{"formula": "monoclinic hafnium dioxide", "case": "complex of a fluorine interstitial defect and hafnium-site barium, charge -3, on the O site with 3 Hf at 2.04 to 2.14 Å, atom: Ba with 7 O at 2.39 to 2.65 Å and 1 F at 2.54 Å, part of the defect", "xc": "PBEsol ΔSCF on r²SCAN geometries", "remark": "such values missed their lab check, which had only other elements", "Ba 3d BE shift referenced to the barium-on-hafnium defect with charge -2 [eV]": -0.06}
{"formula": "amorphous oxide with a metal composition of In:Ga:Zn = 2:1:2", "case": "Zn atom (bonded to 4 O; 2.38 Å from the defect) at two interstitial H from a split H2 (charge 0; as one H on metal and a hydroxyl; the metals nearest to either H are In at 1.9 Å, Zn at 2.4 Å, Zn at 2.4 Å, Zn at 2.5 Å and Zn at 2.5 Å)", "xc": "LAK on r²SCAN geometries", "remark": "such values missed their lab check; a learned potential made the glass", "⁶⁷Zn quadrupolar coupling constant C_Q [MHz]": 31.1}
{"formula": "aluminium nitride", "case": "aluminum-site tantalum, N↑ − N↓ equivalent to 0 μB at q = +2 and 1 μB at q = +1", "xc": "DD-r²SCAN", "remark": "such values missed their lab check", "luminescence band width at 0 K for capture of an electron by the defect with charge +2 [eV]": 0.50, "emission FWHM at 0 K for hole capture in charge state +1 [eV]": 0.52}
{"formula": "polar Pca2₁ HfO2 containing In on 6.25% of cation sites together with compensating O-site vacancies on 1.56% of O sites", "case": "epitaxial constraint: polar phase (001), biaxial strain 0%, orientation of lowest energy for this phase, 1 SQS, Hf30In2O63", "xc": "DFT (r2SCAN)", "remark": "not checked against measurements", "total energy relative to the ferroelectric orthorhombic (Pca2_1) film [meV per formula unit]": 0.0}
{"formula": "interstitial H in amorphous In-Sn-Zn oxide (In:Sn:Zn = 1:1:1)", "xc": "HISS + transition-state theory with r²SCAN prefactors", "remark": "a learned potential made the glass; the activation energy is too high, to judge by measurements on In-Ga-Zn oxides", "standard deviation over samples of Ea for defect diffusion, charge state +1, T from 100 to 400 °C [eV]": 0.25}
{"formula": "cubic aluminium arsenide", "sg": "F-43m", "case": "under uniaxial compression along [110], all other stress components relaxed", "xc": "DFT (r2SCAN)", "compressive Cauchy stress at a compressive strain of 0.8% [GPa]": 0.96, "compressive Cauchy stress at a compressive strain of 2% [GPa]": 2.47, "compressive Cauchy stress at a compressive strain of 4% [GPa]": 5.16, "compressive Cauchy stress at a compressive strain of 6% [GPa]": 8.11, "compressive Cauchy stress at a compressive strain of 8% [GPa]": 11.4, "compressive Cauchy stress at a compressive strain of 10% [GPa]": 14.9}
{"formula": "elementary step SiH3CH3* ⟶ CH3* + SiH3* on CoSi2(111) (Si termination) precovered with 6.3 CH2CHCH2/nm²", "case": "simulation cell of 1.12 nm² in the surface plane", "xc": "harmonic transition-state theory on rev-vdW-DF2", "remark": "this method missed its lab check on clean surfaces' barriers; the surface itself rearranges; the barrier may be too high, as the path starts above the reactants' lowest state; a structure isn't fully relaxed; the layer rearranges into a higher form than its reference, and a lower one may exist; the search may have missed a lower arrangement of the layer; the barrier may be too low, as DFT didn't follow the whole path", "log₁₀ of the forward rate constant kf (s⁻¹) at 200 °C": -23.5, "log₁₀ of the forward rate constant kf (s⁻¹) at 300 °C": -17.4, "log₁₀ of the forward rate constant kf (s⁻¹) at 400 °C": -13.1}
{"formula": "Li/P co-doped zinc-blende AlN (4.17% Li and 4.17% P, as fractions of cation sites)", "case": "0 GPa, Al44Li2P2N48 quasirandom supercell, single configuration", "xc": "r²SCAN+rVV10", "mean Bader net atomic charge on aluminum [e]": 2.49, "mean Bader net atomic charge on phosphorus [e]": 3.48, "mean Bader net atomic charge on lithium [e]": 0.87, "mean Bader net atomic charge on nitrogen [e]": -2.46}
{"formula": "amorphous GeSe2", "case": "reaction Ge-Se + NH3 → Ge-NH2 + H-Se of one molecule with one Ge-Se bond, at one 2.35 Å bond picked as typical, with the attacked Ge bonded to 4 Se, and the leaving Se to 2 Ge at an angle of 107° to the bond", "xc": "r²SCAN on r²SCAN+rVV10 geometries", "remark": "the same calculation in r2SCAN+rVV10 missed its lab check on reaction energies; a learned potential made the glass", "ΔrE relative to the infinitely separated molecule and glass, negative if exoergic [eV]": 1.00}
{"formula": "C2H5 on Ru(0001) at an initial Cp coverage of 1.9 nm⁻²", "case": "simulation cell of 1.59 nm² in the surface plane", "xc": "r²SCAN+rVV10//rev-vdW-DF2", "remark": "the same calculation in rev-vdW-DF2 missed its lab check on clean surfaces; the clean surface's cell may differ in width", "adsorption energy difference from the bare surface (positive if weaker) [eV]": 0.25}
{"formula": "cubic ordered In0.25Al0.75P", "sg": "P-43m", "case": "aluminum-site antimony, chemically ordered alloy", "xc": "DD-RSH-CAM", "0–0 transition energy for hole capture starting from charge state +1 [eV]": 1.28, "Franck–Condon shift for hole capture at charge +1 [eV]": 0.30, "mean energy of the phonons coupled to hole capture by a centre of charge +1 [meV]": 38, "Huang–Rhys factor (lower bound) for hole capture in the +1 charge state": 7.8, "ΔEb (classical, nonradiative hole capture, q = +1) [eV]": 0.81, "emission peak energy for radiative hole capture in charge state +1 [eV]": 0.98}
{"formula": "ordered Hf0.5Zr0.5O2", "sg": "Pc", "case": "complex of a hydrogen interstitial defect and zirconium-site lanthanum, polar orthorhombic phase, Hf and Zr in alternate (001) planes, charge -2, atom: Zr with 7 O at 2.10 to 2.34 Å and 1 H at 2.12 Å, 2.1 Å from the defect", "xc": "PBEsol ΔSCF on r²SCAN geometries", "remark": "such values missed their lab check, which had only other elements", "ΔBE(Zr 3d) vs. defect-free bulk [eV]": -0.40}
{"formula": "baddeleyite (zirconium oxide)", "case": "zirconium-site palladium, N↑ − N↓ equivalent to 1 μB at q = +1 and 0 μB at q = 0", "xc": "HISS", "remark": "the same atoms are lower as another defect; the host itself traps this carrier about as well; this method missed its lab check", "transition level ε(+1/0) measured from the VBM [eV]": 1.18, "transition level ε(+1/0) measured down from the CBM [eV]": 4.96}
{"formula": "OH-terminated amorphous SiO2 (4.1 OH nm⁻²)", "case": "band of the bend of OH bonded to Si (the highest in wavenumber of 3 such; one mode per cell) at the reacting site before the step O-H* + SiMe3(OMe) → O-SiMe2(OMe)* + CH4, lateral cell size 1.5 nm²", "xc": "DFT-PBEsol", "remark": "not checked against measurements; one small patch, and a learned potential made the glass", "per-cell infrared absorption intensity for light polarized normal to the surface [km/mol]": 21}
{"formula": "Si at the Σ9 symmetric tilt GB in fcc Rh with boundary plane (114) and tilt axis [1-10]", "case": "substitutional at Rh site, 0.82 solute atoms/nm²", "xc": "r²SCAN + Landauer transport", "remark": "this method missed its lab check on pure metals' clean boundaries; may not be converged", "impurity-induced excess boundary resistance (resistance × area) [fΩ m²]": 0.013, "RA product [fΩ m²]": 0.423, "mean electron reflectance [%]": 50.1, "ballistic Landauer conductance per unit area [×10¹⁵ S/m²]": 1.185}
{"formula": "cubic ruthenium monosilicide", "sg": "Pm-3m", "case": "tungsten interstitial defect", "xc": "DFT (r2SCAN)", "remark": "not checked against measurements; it pushes an atom of Si off its site", "W defect formation energy (reference: elemental bulk W) [eV]": 8.40}